Calculated properties

crystal, case, theory, net moment [μB/atom]
Ni2MnGa, "(100)-oriented film, film thickness ca. 8 Å, Miller indices {110} referred to the underlying tetragonal lattice", DFT (PBEsol), 1.04